Mo7Mn in P4/mmm, +1.6% biaxial (100) strain at constant perpendicular cell length
functional: SevenNet-l3i5 (machine-learned potential)
energy relative to the unstrained cell: 11.49 meV/atom
mean in-plane stress, positive in tension: 7.125 GPa

V2WO8 in Cmm2, +0.5% biaxial strain in the (001) plane
functional: MACE-MPA-0 (machine-learned potential)
energy relative to the unstrained cell: 0.737 meV/atom
mean in-plane stress, positive in tension: 1.800 GPa

PdCo4Sc5 in P4/mmm, -3% biaxial strain parallel to (001)
functional: MACE-MPA-0 (machine-learned potential)
energy relative to the unstrained cell: 18.11 meV/atom
mean in-plane stress, positive in tension: -6.109 GPa

BiLa2Te in Cmme, -0.75% biaxial strain parallel to (001)
functional: PET-OMat-S (machine-learned potential)
energy relative to the unstrained cell: 1.006 meV/atom
mean in-plane stress, positive in tension: -0.622 GPa

antiperovskite SnCa3O in Pm-3m, uniaxial [111] strain of +1.5%
functional: WC
energy relative to the unstrained cell: 1.934 meV/atom
uniaxial stress, positive in tension: 1.879 GPa

Al3PtNi2 in P3m1, +1% biaxial strain parallel to (10-10)
functional: PET-MAD-S 1.6 (machine-learned potential)
energy relative to the unstrained cell: 2.183 meV/atom
mean in-plane stress, positive in tension: 2.578 GPa

Zn4HgS2Se3 in R3m, -2.4% biaxial strain parallel to (10-10)
functional: PBEsol
energy relative to the unstrained cell: 9.249 meV/atom
mean in-plane stress, positive in tension: -2.698 GPa

LiO2Br in P4_2/ncm, +1.2% biaxial strain parallel to (001)
functional: r2SCAN+D3(BJ)
energy relative to the unstrained cell: 0.537 meV/atom
mean in-plane stress, positive in tension: 0.599 GPa

aluminum tetraoxycarbide (Al4CO4) in Cmc2_1, +2% biaxial strain parallel to (001)
functional: HSE06
remark: doubtful: two programs disagree under PBEsol
energy relative to the unstrained cell: 7.875 meV/atom

Cd4Pd2GaAl in P-6m2, -2.4% biaxial strain in the (0001) plane
functional: r2SCAN
remark: doubtful
energy relative to the unstrained cell: 14.87 meV/atom

Cu3Ag3In2 in R-3m, -1.5% biaxial strain in the (10-10) plane
functional: PBEsol
remark: doubtful
energy relative to the unstrained cell: 2.766 meV/atom

molybdenum phosphide (MoP) in P6_3/mmc, +2% biaxial strain parallel to (0001)
functional: PET-OMat-S (machine-learned potential)
energy relative to the unstrained cell: 9.306 meV/atom
mean in-plane stress, positive in tension: 5.496 GPa

Cu3CS4 in I-42m, +1% uniaxial strain along [001]
functional: PBEsol
energy relative to the unstrained cell: 0.377 meV/atom
uniaxial stress, positive in tension: 0.743 GPa

Sn2Cd2AsSb3 in C2, -0.75% biaxial strain parallel to (100)
functional: PBEsol
energy relative to the unstrained cell: 0.686 meV/atom
mean in-plane stress, positive in tension: -0.396 GPa

Al3Pu in R-3m, uniaxial [11-20] strain of +3.6%
functional: MACE-MPA-0 (machine-learned potential)
remark: not the ground state
energy relative to the unstrained cell: 7.120 meV/atom
uniaxial stress, positive in tension: 3.104 GPa

Y3ScO6 in R3, +1.6% uniaxial strain along [0001], other dimensions held
functional: r2SCAN
energy relative to the unstrained cell: 2.111 meV/atom
uniaxial stress, positive in tension: 3.057 GPa